{"formula": "Li2BiIO6", "sg": "Fm-3m", "xc": "MACE-MPA-0 (machine-learned potential)", "wavenumber of the lowest-lying optical phonon at the Brillouin zone centre (negative if imaginary) [cm⁻¹]": -226.6}